{"compound": "Al2O3 glass", "system": "reaction Al-O + HBr → Al-Br + H-O of one molecule with one Al-O bond, before the molecule arrives at one representative 1.79 Å Al–O bond, attacked Al coordinated by 4 O, leaving O by 3 Al at 125° and 134° to that bond", "method": "r2SCAN+rVV10", "remark": "a learned potential made the glass", "Bader charge on Al at the site of attack [e]": 2.49, "net Bader charge on the departing O [e]": -1.67}